Simulation summary

Formula; Theory; Height of the lowest X or L valley [eV]
Ga2In2AsSb3 at −2% strain; HSE with spin-orbit coupling, exact exchange interpolated by composition; -0.0106
strained In4AsP2Sb with ε = −2%; HSE with spin-orbit coupling, exact exchange interpolated by composition; 0.796
strained InAs with ε = +0.5%; HSE with spin-orbit coupling, exact exchange interpolated by composition; 1.19
strained Ga3InAs4 with ε = −1.2%; HSE with spin-orbit coupling, exact exchange interpolated by composition; 0.467
strained GaIn3As3P with ε = −1.2%; HSE with spin-orbit coupling, exact exchange interpolated by composition; 0.473
strained In2AsP with ε = −1%; HSE with spin-orbit coupling, exact exchange interpolated by composition; 0.936